DFT results

Within HSE06, N_i point defect near the SiO₂-on-Si₃N₄ interface (depth 3.1 Å in amorphous Si₃N₄ measured from interface 1, bonds to 1 N and 2 Si in the +1 charge state and to 3 Si in the -3 state) (remark: one site in one model; a metastable level; this method missed its lab check; includes rebonding) is found to have a vertical level above valence band of amorphous Si3N4 (charge -2 to -3) of 4.37 eV, a relaxation energy after the vertical transition (charge -2 to -3) of 1.27 eV and a mass-weighted displacement ΔQ between the charge states (-2/-3) of 10.6 amu^½ Å.